DFT results

[r2SCAN+rVV10] amorphous HfO2 with 6.7 OH per nm², pivalic acid adsorbed, 1.19 nm² cell (remark: one patch of a glass that a learned potential made): adsorption-induced change in cell dipole moment, positive with the positive end outward = 0.18 e Å, zero-point energy correction to the adsorption energy = 0.02 eV, harmonic adsorption entropy at 250 °C and 1 bar = -192 J/(mol K)
[r2SCAN+rVV10] TiN (100), bare, bis(ethylbenzene)molybdenum adsorbed, simulation cell cross-section 1.16 nm²: adsorption-induced change in cell dipole moment, positive with the positive end outward = 0.24 e Å, Φ(with adsorbate) − Φ(without adsorbate) = -0.40 eV, zero-point energy correction to the adsorption energy = -0.01 eV, harmonic adsorption entropy at 250 °C and 1 bar = -193 J/(mol K)
[r2SCAN+rVV10] bare Pt(111), Mo(C6H6)2 adsorbed, 1.07 nm² cell (remark: crowded by its periodic images; its electronic state is in doubt; the adsorbed molecule has a nearly broken bond): adsorption-induced change in cell dipole moment, positive with the positive end outward = 1.25 e Å, Φ(with adsorbate) − Φ(without adsorbate) = -2.12 eV, zero-point energy correction to the adsorption energy = -0.08 eV, harmonic adsorption entropy at 250 °C and 1 bar = -220 J/(mol K)
[r2SCAN+rVV10] H-passivated Si(100)-2×1 with each dimer atom bonded to one H, MoO2Br2 adsorbed, simulation cell cross-section 1.18 nm²: adsorption-induced change in cell dipole moment, positive with the positive end outward = -0.02 e Å, zero-point energy correction to the adsorption energy = 0.01 eV, harmonic adsorption entropy at 250 °C and 1 bar = -173 J/(mol K)
[r2SCAN+rVV10] amorphous Al2O3 with 7.2 OH per nm², 1-hexyne adsorbed, 1.11 nm² cell (remark: includes a surface proton's move; one patch of a glass that a learned potential made; the slab has a lower form): adsorption-induced change in cell dipole moment, positive with the positive end outward = 0.01 e Å, zero-point energy correction to the adsorption energy = 0.04 eV, harmonic adsorption entropy at 250 °C and 1 bar = -171 J/(mol K)
[r2SCAN+rVV10] clean W(110), dicarbonyl(cyclopentadienyl)cobalt adsorbed, simulation cell cross-section 1.13 nm² (remark: the adsorbed molecule has a nearly broken bond): adsorption-induced change in cell dipole moment, positive with the positive end outward = 0.33 e Å, Φ(with adsorbate) − Φ(without adsorbate) = -0.53 eV, zero-point energy correction to the adsorption energy = -0.23 eV, harmonic adsorption entropy at 250 °C and 1 bar = -231 J/(mol K)
[r2SCAN+rVV10] Cu₂O(100) with 5.6×10¹⁴ cm⁻² bridging OH (copper native oxide model), bis(ethylcyclopentadienyl)ruthenium adsorbed, simulation cell cross-section 1.43 nm²: adsorption-induced change in cell dipole moment, positive with the positive end outward = 0.31 e Å, zero-point energy correction to the adsorption energy = 0.01 eV, harmonic adsorption entropy at 250 °C and 1 bar = -187 J/(mol K)
[r2SCAN+rVV10] bare Mo(110), FC6H4NH2 adsorbed, 1.12 nm² cell: adsorption-induced change in cell dipole moment, positive with the positive end outward = 0.53 e Å, Φ(with adsorbate) − Φ(without adsorbate) = -0.90 eV, zero-point energy correction to the adsorption energy = -0.08 eV, harmonic adsorption entropy at 250 °C and 1 bar = -212 J/(mol K)
[r2SCAN+rVV10] clean Cu(111), AlCl3 adsorbed, simulation cell cross-section 0.88 nm²: adsorption-induced change in cell dipole moment, positive with the positive end outward = -0.25 e Å, Φ(with adsorbate) − Φ(without adsorbate) = 0.53 eV, zero-point energy correction to the adsorption energy = 0.00 eV, harmonic adsorption entropy at 250 °C and 1 bar = -150 J/(mol K)
[r2SCAN+rVV10] methylated amorphous SiO2 (a model of SiOCH), with 2.8 Si-CH3 and 1.4 OH per nm², Si2H6 adsorbed, 1.45 nm² cell (remark: one patch of a glass that a learned potential made; the slab may have a lower form): adsorption-induced change in cell dipole moment, positive with the positive end outward = -0.05 e Å, zero-point energy correction to the adsorption energy = 0.03 eV, harmonic adsorption entropy at 250 °C and 1 bar = -133 J/(mol K)
[r2SCAN+rVV10] H-covered Si₀.₅Ge₀.₅(100)-(2×1) in which both atoms of every dimer carry one H each, Ge2H6 adsorbed, simulation cell cross-section 1.22 nm² (remark: one random arrangement of the alloy): adsorption-induced change in cell dipole moment, positive with the positive end outward = 0.00 e Å, zero-point energy correction to the adsorption energy = 0.02 eV, harmonic adsorption entropy at 250 °C and 1 bar = -148 J/(mol K)
[r2SCAN+rVV10] a-Si₃N₄ slab terminated by NH₂ (4.3 nm⁻²) and NH (4.3 nm⁻²), butylsilane adsorbed, simulation cell cross-section 1.16 nm² (remark: one patch of a glass that a learned potential made; the slab has a lower form): adsorption-induced change in cell dipole moment, positive with the positive end outward = -0.09 e Å, zero-point energy correction to the adsorption energy = 0.03 eV, harmonic adsorption entropy at 250 °C and 1 bar = -176 J/(mol K)
[r2SCAN+rVV10] H-passivated Ge(100)-2×1 with each dimer atom bonded to one H, PH3 adsorbed, simulation cell cross-section 1.28 nm²: adsorption-induced change in cell dipole moment, positive with the positive end outward = 0.08 e Å, zero-point energy correction to the adsorption energy = 0.04 eV, harmonic adsorption entropy at 250 °C and 1 bar = -112 J/(mol K)
[r2SCAN+rVV10] amorphous Ta₂O₅ surface bearing 4.7 OH groups per nm², dimethylbis(methylcyclopentadienyl)hafnium adsorbed, simulation cell cross-section 1.27 nm² (remark: one patch of a glass that a learned potential made; the slab has a lower form): adsorption-induced change in cell dipole moment, positive with the positive end outward = 0.16 e Å, zero-point energy correction to the adsorption energy = 0.07 eV, harmonic adsorption entropy at 250 °C and 1 bar = -201 J/(mol K)
[r2SCAN+rVV10] amorphous TiO2 with 4.1 OH per nm², bis(ethylbenzene)molybdenum adsorbed, 1.46 nm² cell (remark: an electron probably moves on adsorption; one patch of a glass that a learned potential made; the adsorbed molecule is an ion): adsorption-induced change in cell dipole moment, positive with the positive end outward = 1.26 e Å, zero-point energy correction to the adsorption energy = 0.07 eV, harmonic adsorption entropy at 250 °C and 1 bar = -202 J/(mol K)
[r2SCAN+rVV10] hydroxylated monoclinic ZrO2(-111), with 4.5 bridging OH per nm², carrying the product of O-H* + RuCp2 → O-Ru(C5H5)* + CpH, H2 adsorbed, simulation cell cross-section 1.33 nm² (remark: the precursor's own reaction is doubtful): adsorption-induced change in cell dipole moment, positive with the positive end outward = 0.02 e Å, zero-point energy correction to the adsorption energy = 0.08 eV, harmonic adsorption entropy at 250 °C and 1 bar = -87 J/(mol K)